Within r²SCAN, an O atom (bonded to 2 Ga and 1 Zn; 2.50 Å from the defect) at interstitial H (charge -1; as H on metal; nearest metals Ga at 1.5 Å, Ga at 2.5 Å, Ga at 2.6 Å, Zn at 3.2 Å and Ga at 3.4 Å) in underdense amorphous InGaZnO4 of density 5.53 g/cm³ (remark: such values missed their lab check; a learned potential made the glass; usually not the lowest form at this charge; includes a lasting rearrangement of the glass) is found to have a quadrupole coupling C_Q of ¹⁷O of 5.59 MHz and a field-gradient asymmetry η of 0.65.